Simulation summary

reaction AlH(N(CH3)3)* → AlH* + N(CH3)3* on Al-terminated γ-TiAl(110)
functional: rev-vdW-DF2
remark: this method missed its lab check
activation energy from the adsorbed reactant: 0.37 eV

gaseous CuCp(NH3), name: ammine(cyclopentadienyl)copper
functional: ωB97M-V without VV10//ωB97X-D3(BJ)
remark: not checked against measurements
orientationally averaged static electronic polarizability: 13.4 Å³

tantalum nitride (P-6m2, hexagonal)
functional: r²SCAN
lattice parameter a: 2.940 Å
lattice constant c: 2.888 Å

non-crystalline In-Zn oxide of metal composition In:Zn = 1:3, Zn atom (bonded to 4 O; 3.11 Å from the defect) at an O vacancy holding two H (charge 0; as two H on metals; the missing O was bonded to 1 In and 3 Zn; nearest metals Zn at 2.1 Å, Zn at 2.1 Å, Zn at 2.3 Å, In at 2.3 Å and Zn at 3.2 Å)
functional: r²SCAN
remark: such values missed their lab check; a learned potential made the glass
C_Q(⁶⁷Zn): 39.8 MHz
EFG asymmetry parameter η: 0.38

disordered RuO2 layer on Ru(0001), with 3.8 OH per nm² (a model of ruthenium's native oxide), tricarbonyl(trimethylenemethane)ruthenium adsorbed on a full inhibitor layer of (dimethylamino)trimethylsilane (bound by SiMe3(NMe2) + H* → SiC3H9* + C2H7N; 2.5 per nm²), less one molecule per cell,, 1.57 nm² cell, gas at 10 Pa
functional: transition-state theory on rev-vdW-DF2//r2SCAN+rVV10
remark: not checked against measurements; its electronic state is in doubt; one patch of a glass that a learned potential made; with estimated vibrations
base-10 logarithm of the equilibrium fractional coverage of the intact adsorbate at 250 °C, without reactions: -12.3

gas-phase dissociative electron attachment e⁻ + Pd(allyl)(OH) → Pd(allyl)⁻ (rearranged) + OH
functional: r2SCAN-D4//ωB97X-D3(BJ)
remark: not checked against measurements
thermodynamic threshold (T = 0 K): 2.60 eV

α-cristobalite SiO2(101) slab bearing 4.9 single silanols (≡Si-OH) per square nanometer of surface, band of the rock of CH3 bonded to N (the 3rd highest in wavenumber of 3 such; 4 modes per cell) at the reacting site before the step O-Hf(C5H5)(NMe2)2* → O-HfH(C5H5)(NMe2)* + MeN=CH2 (earlier: HfCp(NMe2)3 binds at O-H and loses NMe2 as HNMe2), slab model with a cell area of 1.6 nm²
functional: GGA-PBEsol
remark: not checked against measurements; rough, from few k-points
absolute IR intensity A per cell (E ∥ surface, both directions summed): 25 km/mol

interstitial O in amorphous In-Ga oxide (In:Ga = 1:2), at a site where it rests at charge 0 as a peroxide ion, with O bonded to Ga at 1.83 Å, In at 2.26 Å, and O bonded to In at 2.14 Å, In at 2.45 Å, Fermi level at the conduction band minimum, against ½O2
functional: r²SCAN
remark: a learned potential made the glass; not checked against measurements, and a related check on crystals missed; a single hole may be bound too weakly; one site in one model; includes a lasting rearrangement of the glass
defect formation energy, q = -1: -0.13 eV